{"compound": "CdCu2GeSe2S2", "space_group": "P1, triclinic", "method": "LAK", "remark": "doubtful: it includes the strain energy of another functional's geometry", "E_mix (ref. Cu2CdGeSe4 and Cu2CdGeS4, both I-4) [meV/atom]": 5.218}